Computed values

PET-OMat-S (machine-learned potential) run on Ba2 Ir2 Zn1 (No. 71) finished: Hill-averaged shear modulus GH = 23.48 GPa, VRH Young's modulus = 62.55 GPa, Voigt-Reuss-Hill Poisson ratio ν_VRH = 0.332, longitudinal sound velocity vl (polycrystalline) = 3.159 km s⁻¹, S-wave velocity of the polycrystalline material = 1.584 km s⁻¹, θD from elastic constants = 179.2 K
GGA-PBEsol run on BaSe3 (P-421m), at 0.5 GPa (remark: without LO-TO splitting) finished: ω_max(Γ) = 242 cm^-1
LDA run on titanium(IV) telluride (TiTe₂) (No. 186) finished: softest optical mode frequency at q = 0 (negative if unstable) = 25.37 cm^-1
HSE run on Al8 Au3 Pt1 (No. 221) finished: Hill-averaged shear modulus GH = 40.81 GPa, VRH Young's modulus = 109.8 GPa, Voigt-Reuss-Hill Poisson ratio ν_VRH = 0.345, longitudinal sound velocity vl (polycrystalline) = 4.726 km s⁻¹, S-wave velocity of the polycrystalline material = 2.300 km s⁻¹, θD from elastic constants = 293.7 K
GGA-PBEsol run on Ga2 Ge1 Ni3 (No. 164) finished: heat of formation = -0.33 eV/atom
AM05 run on Cu1 Ga1 Ni1 (No. 38) finished: cell volume per atom = 13.8 Å³ per atom
HSE run on Al5P3As2 (I-4m2) finished: calculated Eg = 2.15 eV
BEEF-vdW run on Nb4 Ni5 Ru1 Ti2 (No. 107) finished: cell volume per atom = 14.4 Å³ per atom
rVV10 run on Pt1 S2 Se1 Sn1 (No. 12) finished: calculated minimum vertical band gap = 0.832 eV
HSE run on Cd2 P1 Sb3 Si2 (No. 5) finished: average distance from the Cd site to its 4 nearest neighbors = 2.761 Å
MACE-MPA-0 (machine-learned potential) run on LaBiTiAlO6 (R3) finished: softest optical mode frequency at q = 0 (negative if unstable) = 80.57 cm^-1
GGA-PBEsol run on AgBC4P3N (R3m) finished: cell volume per atom = 24.2 Å³ per atom
WC run on TaAu (Cmme) finished: heat of formation = -0.11 eV/atom
PBE0 run on In1 Li1 Pt1 Ti1 (No. 216) finished: calculated Eg = 2.01 eV
vdW-DF3-opt1 run on MgPb2SnS4 (P2/m) finished: heat of formation = -0.84 eV/atom
r²SCAN run on BaAg2Br8 (I422) (remark: doubtful: it relaxed to a cell whose proportions differ from the given one's by over 8%) finished: calculated minimum vertical band gap = 0.358 eV
LDA run on BaGa2Se2Te2 (Cccm) finished: heat of formation = -0.90 eV/atom
GGA-PBEsol run on Co2 Ni3 Rh1 Sc6 (No. 71) finished: softest optical mode frequency at q = 0 (negative if unstable) = 96.99 cm^-1
GGA-PBEsol run on Pd3 Ru1 Si8 (No. 221) finished: heat of formation = -0.35 eV/atom
GGA-PBEsol run on Ag1 Lu1 Mg2 (No. 216) finished: B0 = 59 GPa
HSE run on Ba2 N1 Ru1 Zn1 (No. 123) finished: calculated Eg = 0.00 eV
GGA-PBEsol run on F1 Ga1 K2 O2 (No. 164) finished: cell volume per atom = 13.4 Å³ per atom
r²SCAN run on Hf3Ta2NbC6 (P-3m1) finished: calculated Eg = 0.00 eV
r2SCAN+D4 run on Br4 Hg1 Li2 (No. 121), 1.5 GPa finished: softest optical mode frequency at q = 0 (negative if unstable) = 42.33 cm^-1, mean electronic dielectric constant ε∞ = 3.606, direction-averaged n(0) = 1.899, refractive index difference ne − no = -0.032
MACE-MPA-0 (machine-learned potential) run on Ti3AsN2 (P63/mmc) finished: softest optical mode frequency at q = 0 (negative if unstable) = 86.86 cm^-1
MS-B86bl run on Al1 Sb2 Tl1 (No. 122) finished: cell volume per atom = 33.4 Å³ per atom
HSE run on TaMo3 (P4/nmm) finished: calculated Eg = 0.00 eV
GGA-PBEsol run on Mo3 Ni1 Ru2 (No. 187) finished: B0 = 282 GPa
SOGGA11 run on Ga3AlN3As (Pm), on the lattice of In3AlN3As finished: N(E) within ~0.2 eV of EF = 0.067 states/eV per atom
GGA-PBEsol run on Hf2 Mo1 (No. 63) finished: cell volume per atom = 19.1 Å³ per atom
GGA-PBEsol run on NiB4 (R-3m), +2% biaxial strain in the (0001) plane, other dimensions held finished: N(E) within ~0.2 eV of EF = 0.184 states/eV per atom, energy difference ΔE with respect to the unstrained lattice = 9.294 meV per atom, ⟨σ∥⟩ (tension positive) = 9.895 GPa
MS2 run on Ge1 Hf1 N2 O1 (No. 107), in the HfZrN₂O lattice finished: N(E) within ~0.2 eV of EF = 0.074 states/eV per atom